Simulation summary

Calculations on a (0001) slab of Zr3Ta2Ga3C [P63/mcm] with PBEsol yield a work function of 3.75 eV. Calculations on the (21-31) surface of Bi3OTe3 [P63/m] with r2SCAN+rVV10 yield a work function of 3.74 eV. Calculations on a (0001) slab of Ni2PdPt6 [P-31m] with r2SCAN yield a work function of 5.27 eV. Calculations on a (10-14) slab of Ti3W10C13 [R-3m] with r2SCAN yield a work function of 4.51 eV.